compound & case & method & remark & result \\
\hline
O vacancy near the SiO$_2$/strained-Si$_{0.75}$Ge$_{0.25}$(001) interface, strain set by Si & 0.9 Å into the Si0.75Ge0.25 from interface 1, total charge 0, reaction: Si-Si + HCl → Si-Cl + H-Si & RPBE & one path at one site in one model; an end point may not be fully relaxed; not checked against measurements & relative energy of the initial state (zero: separated neutral site and HCl gas molecule) 1.32 eV; FS energy referenced to the separated reactants, neutral site and gas-phase HCl 0.46 eV \\
regular silicon-silicon bond near the interface of SiO$_2$ with (001) silicon (structural model 2) & 1.9 Å into the Si from interface 1, total charge 0, reaction: Si-Si + HCl → Si-Cl + H-Si & r²SCAN+rVV10 & one path at one site in one model; not checked against measurements & relative energy of the initial state (zero: separated neutral site and HCl gas molecule) 0.28 eV; relative energy of the transition state (zero: separated neutral site and HCl gas molecule) 1.07 eV; FS energy referenced to the separated reactants, neutral site and gas-phase HCl -0.26 eV \\
non-defect Si-O bond near the interface of a-SiO$_2$ covered by a-HfO$_2$ & 1.3 Å into the amorphous SiO2 from interface 1, total charge 0, reaction: among the atoms of Si-O + HCl, a step that breaks Cl-H and forms O-H and Si-Cl & HISS & one path at one site in one model; not checked against measurements & relative energy of the initial state (zero: separated neutral site and HCl gas molecule) 0.67 eV; FS energy referenced to the separated reactants, neutral site and gas-phase HCl 3.28 eV \\